Simulation summary

| compound | system | method | remark | Bader charge on O [e] | partial atomic volume Ω_O (rough estimate) [Å^3] | maximum host-atom displacement d_max (found for nitrogen) [Å] |
|---|---|---|---|---|---|---|
| additional O atom in a-Ta4N5 | in one cell, at the most stable site, with nearby atoms Ta 2.09, Ta 2.10, Ta 2.19 Å away | r2SCAN | a learned potential made the glass | -1.26 | -0.1 | 0.27 |